Calculated properties

CuAsO₂ (P1̄, triclinic), two-dimensional crystal, 1 layer by sX-LDA -> ionization energy 5.85 eV